First-principles data

* Cu2MgSe4Si (space group I-42m): r²SCAN largest Pockels coefficient 1.66 pm/V, largest n3r 32.5 pm/V, largest n3r over the permittivity along the field 3.53 pm/V
* pyrargyrite (Ag3SbS3) (space group R3c), holes: r²SCAN + spin-orbit coupling Seebeck coefficient at 600 K (doping 1e+18 per cm³) 507 μV/K, Seebeck coefficient at 600 K (doping 1e+19 per cm³) 311 μV/K, Seebeck coefficient at 600 K (doping 1e+20 per cm³) 135 μV/K